## SrLu2O4 (strontium lutetium oxide) (#227)
r²SCAN results
density: 7.51 g/cm³
energy above competing phases: 39 meV/atom
cohesive energy: 6.71 eV/atom

## BeP2N4 (beryllium phosphorus nitride) (#122)
GGA-PBE results
calculated band gap: 3.48 eV